First-principles data

r2SCAN with HSE06 band edges predicts that a vacancy on the O sublattice in hexagonal GeO2 (remark: further charges may be stable) has a (+2/0) level relative to the valence band maximum of 2.47 eV and a (+2/0) level's depth below the conduction band minimum of 3.00 eV.

HSE predicts that a (001)-oriented ClErO3Se surface [Pnma, no. 62] (outermost layer OCl, subsurface Se, from the bulk band edges) (remark: 4f levels left out) has an electron affinity χ of 2.5 eV.

r²SCAN predicts that a (31-1)-oriented Ca2O8Zr3 surface [C2/m, no. 12] (outermost layer O, subsurface O and ZrO, from the bulk band edges) has an ionization potential of 6.8 eV.

HSE predicts that the (210) surface of cubic BaZrO3 [Pm-3m] (ending in BaO over ZrO2, from the bulk band edges) has an ionization potential of 5.2 eV.